crystal, system, theory, remark, "EB(W 4f) − EB(W 4f, perfect crystal) [eV]"
2H-Se2W, "O substitutional on Se, 2H polytype, at the measured lattice, charge 0, atom: W with 1 O at 2.08 Å and 5 Se at 2.52 to 2.54 Å, 2.1 Å from the defect", HSE06 ΔSCF on r2SCAN geometries, "such values missed their lab check, which had only other elements", 0.30